{"formula": "Ir(001) on CaO(001) (rock salt structure)", "xc": "r2SCAN+rVV10 with HSE06 band edges", "n-type Schottky barrier [eV]": 2.68}